1. Eu₃O₁₂Sb₅ (I4̄3m): HSE06 (remark: doubtful) theoretical largest spacing between adjacent energy levels near the Fermi level 2.156 eV
2. tantalum oxide Ta₂O₅ (Cmmm), under +0.8% of biaxial strain in the (001) plane: B3LYP+D3(BJ)-ATM theoretical largest spacing between adjacent energy levels near the Fermi level 3.965 eV, theoretical energy gap between occupied and unoccupied states 3.965 eV [measured: unstrained Ta2O5 (phase not stated): band gap 4.0 eV (approximate)]